[r2SCAN + T-matrix and Boltzmann transport] diamond-cubic Ge, Er on Ge's site, charge +1, Er relaxed off the site, no free-carrier scattering, 1e20 defects/cm³ (remark: this method missed its lab check on dopants that give free carriers; rough, as its electronic state depends on the k-points; sensitive to a small gap between the defect's levels; its structure depends on the supercell's size): lattice thermal conductivity at 200 K = 30.4 W/(m K), lattice thermal conductivity at 400 K = 19.3 W/(m K), lattice thermal conductivity at 600 K = 14.5 W/(m K)
[r2SCAN + T-matrix and Boltzmann transport] Si, substitutional barium atom (BaSi), defect charge +1, spin moment 1 μB, off-site Ba configuration, n_def = 1×10²⁰ cm⁻³, scattering by free carriers excluded (remark: this method missed its lab check on dopants that give free carriers; leaves out scattering by the defect's spin or reorientation; rough, as an atom is too loosely held to be harmonic): lattice thermal conductivity at 200 K = 44.8 W/(m K), lattice thermal conductivity at 400 K = 32.6 W/(m K), lattice thermal conductivity at 600 K = 26.2 W/(m K)